Calculated properties

GaN, Al_{Ga}–Fe_{Ga} pair, charge 0, spin 5/2, about C1 symmetry, nucleus: Ga with 4 N at 1.94 to 1.95 Å, 3.2 Å from the atom with the most spin, mean of 2 alike
functional: DD-PBE0 on HSE06 geometries
spin-up minus spin-down electron count in the atom's Voronoi cell: 0.010 electrons

HfZrO4 in Pc, F on O's site next to N on O's site, polar orthorhombic phase, Hf and Zr in alternate (001) planes, charge -1, spin 1/2, on the O site with 1 Hf and 2 Zr at a mean 2.11 Å and the O site with 2 Hf and 2 Zr at a mean 2.19 Å, about C1 symmetry, nucleus: Zr with 6 O at 2.11 to 2.41 Å and 1 F at 2.17 Å, with the most spin
functional: DD-PBE0 on HSE06 geometries
spin-up minus spin-down electron count in the atom's Voronoi cell: 0.429 electrons

monoclinic HfO2, Si_{Hf}–N_{i} pair, charge +2, spin 1/2, about C1 symmetry, nucleus: Hf with 7 O at 2.01 to 2.31 Å, 3.18 Å from the atom with the most spin
functional: HSE
spin-up minus spin-down electron count in the atom's Voronoi cell: 0.012 electrons
site-projected net spin of s character (PAW sphere): 0.001 electrons
integrated p spin density inside the atomic PAW sphere: 0.002 electrons
integrated d spin density inside the atomic PAW sphere: 0.008 electrons

monoclinic ZrO2 in P21/c, Ni on Zr's site, charge 0, spin 1, about C1 symmetry, nucleus: O with 3 Zr at 2.05 to 2.20 Å, 4.08 Å from the atom with the most spin
functional: r2SCAN on HSE06 geometries
remark: a lower, rearranged state exists
spin-up minus spin-down electron count in the atom's Voronoi cell: 0.055 electrons

Ge, Mg_{Ge} defect, at the measured lattice, charge -1, spin 1/2, about Cs symmetry, nucleus: Ge with 4 Ge at 2.42 to 2.46 Å, 2.42 Å from the atom with the most spin, mean of 2 alike
functional: DD-PBE0 on HSE06 geometries
remark: not fully relaxed; probably depends on the cell's size; sensitive to the k-mesh
spin-up minus spin-down electron count in the atom's Voronoi cell: 0.021 electrons

hexagonal La2O3 in P-3m1, Ge on La's site next to interstitial O, charge 0, spin 1/2, about C1 symmetry, nucleus: La with 8 O at 2.39 to 2.82 Å, 2.82 Å from the atom with the most spin, mean of 2 alike
functional: r2SCAN on HSE06 geometries
remark: this charge is never the stable one
spin-up minus spin-down electron count in the atom's Voronoi cell: -0.007 electrons

beta-Si3N4 in P63/m, Tc on Si's site, charge -2, spin 1/2, about C1 symmetry, nucleus: Si with 4 N at 1.65 to 1.77 Å, 3.06 Å from the atom with the most spin
functional: PBEsol on HSE06 geometries
spin-up minus spin-down electron count in the atom's Voronoi cell: 0.019 electrons

zinc-blende GaAs in F-43m, Pt on Ga's site, charge -2, spin 1/2, about Cs symmetry, nucleus: As with 1 Pt at 2.42 Å and 3 Ga at 2.43 to 2.44 Å, 2.42 Å from the atom with the most spin
functional: r2SCAN on HSE06 geometries
spin-up minus spin-down electron count in the atom's Voronoi cell: 0.170 electrons